formula; space group; system; method; remark; highest optical phonon frequency at Γ [cm⁻¹]
Nb2S5; C2/c; -; MACE-MPA-0 (machine-learned potential); without LO-TO splitting; 359
Sc2RuIn; P4/mmm, no. 123; under an applied pressure of 6 GPa; GGA-PBEsol; without LO-TO splitting; 313
Al4P3As; R-3m; -; HSE06 hybrid DFT; without LO-TO splitting; 388
In4P2AsSb; P3m1, no. 156; biaxially strained by -2% in the (0001) plane; r2SCAN meta-GGA; without LO-TO splitting; 326